Calculated properties

When orthorhombic HfGeO₄ (P2₁2₁2) is calculated with MACE-MPA-0+D3(BJ) (machine-learned potential) (remark: without LO-TO splitting), the highest-frequency Γ mode without LO–TO splitting is 756 cm⁻¹.